Computed values

## Co₁₃Ir₂Pd₂B₂ (cobalt iridium palladium boride) (space group #10)
r²SCAN results
net spin moment: 1.39 μB per atom

## CoOF (space group #59)
r2SCAN+U+rVV10 results
net spin moment: 0.00 μB per atom

## VAl₃C₃ (vanadium aluminum carbide) (space group #160)
PBEsol results
remark: the magnetic order is undecided
net spin moment: 0.00 μB per atom

## Cu₂NiWS₅ (copper nickel tungsten sulfide) (space group #143)
r2SCAN+rVV10 results
remark: the magnetic order is undecided
net spin moment: 0.06 μB per atom